DFT results

reaction Ni(EtCp)2(g) + 14 HCOOH(g) → Ni(s) + 28 CO(g) + 23 H2(g)
functional: rev-vdW-DF2
remark: this method missed its lab check, putting depositions too far uphill
electronic contribution to the reaction energy: 34.38 eV
ΔG at 200 °C with each gas at 1 bar: 4.67 eV
ΔG at 300 °C with each gas at 1 bar: -0.27 eV
ΔG at 400 °C with each gas at 1 bar: -5.24 eV

amorphous oxide of Ga and Zn in the atomic ratio 5:1, O atom (bonded to 3 Ga at 1.85 to 2.06 Å) (the lower in coupling of 2 such), defect-free, quenched sample 6
functional: HSE06 on r²SCAN geometries
remark: such values missed their lab check; a learned potential made the glass
¹⁷O quadrupolar coupling constant C_Q: 4.64 MHz

GaAlSb2 in P-4m2, Li on Al's site, an ordered alloy, with the pure elements as reservoirs
functional: HSE06 hybrid DFT
remark: not checked against measurements
defect formation energy at mid-gap: 0.74 eV
equilibrium charge state for a mid-gap Fermi level: -2 e
ΔEf(q = -1) with the Fermi energy at the VBM: 1.41 eV
ΔEf(q = -2) with the Fermi energy at the VBM: 1.83 eV

AlAs (aluminum arsenide), Te–Si complex (Te_As–Si_Al), charge 0, C3v symmetry, atom: the defect's Si, with 3 As and 3 Al as neighbours
functional: r2SCAN meta-GGA
on-site IFC along the stiffest principal axis (rest of the lattice fixed): 10.6 eV/Å²
self-force constant along the middle principal axis with the rest of the lattice frozen: 10.6 eV/Å²
on-site force constant along the softest direction (all other atoms fixed): 5.58 eV/Å²

H2 adsorbed on Ru(10-15) precovered with 2.4 Me-amd per nm², 1.69 nm² cell, Me-amd: N,N'-dimethylacetamidinate
functional: rev-vdW-DF2
remark: this method missed its lab check on clean surfaces; an adsorbed state may be short-lived; it may split as it lands
binding energy to the surface (negative if bound): -0.43 eV

a-InGaZnO4 obtained at a quenching rate of 270 K ps⁻¹, In atom (neighbours O at 2.07, 2.13, 2.15, 2.17 and 2.17 Å; nearest metal Ga at 3.08 Å; 3.81 Å from the defect) at interstitial H (charge +1; as a hydroxyl; nearest metals Zn at 2.6 Å, In at 2.6 Å, In at 2.7 Å, Zn at 2.9 Å and Ga at 3.2 Å)
functional: HSE06 on r²SCAN geometries
remark: such values missed their lab check, which had only other elements; a learned potential made the glass; includes a lasting rearrangement of the glass
¹¹⁵In quadrupolar coupling constant C_Q: 179 MHz
η (EFG): 0.27

Si–Si bond-breaking reaction of NH4⁺/F⁻ with SiH2(OH)-SiH3, a cluster model for silicon, in water, 3 further explicit waters, etchant at 1 mol/L, its parts already together, associative path
functional: LC-ωPBE-D3(BJ)/SMD//B3LYP-D4
remark: this method missed its lab check
free energy of the pre-reaction complex with respect to the isolated reactants at 25 °C: 20.3 kJ mol⁻¹
first transition-state free energy referenced to the reactants at infinite separation (silicon–fluorine bond formation, 25 °C): 48.0 kJ mol⁻¹
Gibbs free energy at 25 °C of adduct intermediate Int1 referenced to the infinitely separated reactants: 33.1 kJ mol⁻¹
Gibbs free energy of TS2 (Si–Si bond cleavage) relative to the separated reactants at 25 °C: 75.8 kJ mol⁻¹
ΔG(IM2) relative to isolated reactants (bond cleaved, new group on central atom, T = 25 °C): 65.1 kJ mol⁻¹
ΔGPC relative to isolated reactants (T = 25 °C): -68.5 kJ mol⁻¹

interstitial O in the subsurface of Si-terminated PtSi(011), axes b < a < c, 1.3 O atoms/nm², most stable site up to 2.37 Å deep
functional: r²SCAN+rVV10 on rescaled rev-vdW-DF2 geometries
remark: the same calculation in rev-vdW-DF2 missed its lab check on pure metals; metastable, as a structure with a displaced host atom lies lower; reference state: metastable, as a structure with a displaced host atom lies lower
relative energy vs. surface O: 1.55 eV